DFT results

Task: estimate the HSE06 with r2SCAN's spin-orbit shift result for GaSe on WSTe.
Answer: calculated energy gap of the bottom layer 1.65 eV and calculated energy gap of the top layer 2.98 eV

Q: What does r²SCAN give for Sr2PdSn6 (space group Cmce)?
A: The magnetic moment per atom is 0.00 Bohr magnetons per atom.